[r²SCAN+rVV10] W(110) (clean surface), reaction HfCp(NMe2)3 → Hf(C5H5)(NMe2)2* + NMe2* (HfCp(NMe2)3 = (cyclopentadienyl)tris(dimethylamido)hafnium), 1.13 nm² surface unit cell (remark: crowded by its periodic images): d_TS(Hf–N) of the bond cleaved in the reaction = 2.73 angstrom, lower bound on ν_imag of the transition state = 89 1/cm
[r²SCAN+rVV10] bare (100) face of TiN, reaction HfCp(NMe2)3 → Hf(C5H5)(NMe2)2* + NMe2* (HfCp(NMe2)3 = (cyclopentadienyl)tris(dimethylamido)hafnium), 1.16 nm² surface unit cell (remark: crowded by its periodic images): d_TS(Hf–N) of the bond cleaved in the reaction = 3.79 angstrom, lower bound on ν_imag of the transition state = 168 1/cm, zero-point correction to the TS energy referenced to the separated reactants = 0.10 eV